Simulation summary

MACE-MPA-0+D3(BJ) (machine-learned potential) run on PbHgBr₂I₂ [C2/m] (remark: without LO-TO splitting) finished: ω_max(Γ) = 128 cm^-1
PET-OMat-S (machine-learned potential) run on SrPbCu₂As₂ [P3̄m1] (remark: without LO-TO splitting) finished: ω_max(Γ) = 196 cm^-1
SevenNet-0 (machine-learned potential) run on Ca₃LaFe₄C₄ [I4mm], -1% biaxial strain in the (100) plane (remark: without LO-TO splitting) finished: ω_max(Γ) = 478 cm^-1
PET-MAD-S 1.6+D3(BJ) (machine-learned potential) run on ordered In₀.₅Al₀.₅Sb [P4̄m2] (remark: without LO-TO splitting) finished: ω_max(Γ) = 323 cm^-1
r²SCAN run on YCo₂Sn [I4/mmm], on the lattice of YRh2Sn (remark: without LO-TO splitting) finished: ω_max(Γ) = 211 cm^-1
r²SCAN run on In₂CoNiSb₂ [R3m], -0.5% biaxial strain in the (10-10) plane (remark: without LO-TO splitting) finished: ω_max(Γ) = 201 cm^-1
HSE06 run on Sc₂NiAs [Amm2], -3% biaxial strain in the (001) plane, other dimensions held (remark: without LO-TO splitting) finished: ω_max(Γ) = 298 cm^-1
r²SCAN run on L21 FeCo₂Ga, -0.75% uniaxial strain along [111] (remark: without LO-TO splitting) finished: ω_max(Γ) = 276 cm^-1
GGA-PBEsol run on MgGa₂SiO₆ [I4/m] (remark: without LO-TO splitting) finished: ω_max(Γ) = 1192 cm^-1
r²SCAN run on ordered PbSnS₁.₅Se₀.₅ [R3̄m], -3% uniaxial strain along [0001] (remark: without LO-TO splitting) finished: ω_max(Γ) = 233 cm^-1
SevenNet-0 (machine-learned potential) run on MgHgF4 [P4/mmm] (remark: without LO-TO splitting) finished: ω_max(Γ) = 405 cm^-1
GGA-PBEsol run on RbNbSe3 [Cmc21], -1% biaxial strain in the (001) plane (remark: without LO-TO splitting) finished: ω_max(Γ) = 312 cm^-1
LDA run on CdIr₂Ge₂ [I4/mmm] (remark: without LO-TO splitting) finished: ω_max(Γ) = 358 cm^-1
HSE06 run on HfCu₂Zn [P4/mmm] (remark: without LO-TO splitting) finished: ω_max(Γ) = 173 cm^-1
HSE06 run on NbPtAl₂ [P4/mmm] (remark: without LO-TO splitting) finished: ω_max(Γ) = 344 cm^-1
GGA-PBEsol run on Ge4S2SeTe [Cm], at 0.5 GPa (remark: without LO-TO splitting) finished: ω_max(Γ) = 257 cm^-1
GGA-PBEsol run on Y₃Ag₂In [P4/mmm] (remark: without LO-TO splitting) finished: ω_max(Γ) = 153 cm^-1
SevenNet-l3i5 (machine-learned potential) run on HfMoCo₄ [F4̄3m] (remark: without LO-TO splitting) finished: ω_max(Γ) = 344 cm^-1
HSEsol run on L12 CrPt3 [Pm-3m] (remark: without LO-TO splitting) finished: ω_max(Γ) = 225 cm^-1
GGA-PBEsol run on BaLaCuSe₃ [Cmcm] (remark: without LO-TO splitting) finished: ω_max(Γ) = 187 cm^-1
r²SCAN run on ordered Mg₀.₂Cd₀.₈S₀.₂Se₀.₈ [R3m], on the lattice of MgZn4SSe4 (remark: without LO-TO splitting) finished: ω_max(Γ) = 387 cm^-1
HSE06 run on CuZn₂Ge [P6₃/mmc] (remark: without LO-TO splitting) finished: ω_max(Γ) = 202 cm^-1
GGA-PBEsol run on IrRuSi2 [Pmn21] (remark: without LO-TO splitting) finished: ω_max(Γ) = 470 cm^-1
r²SCAN run on Al₅Sn [Cmmm] (remark: without LO-TO splitting) finished: ω_max(Γ) = 307 cm^-1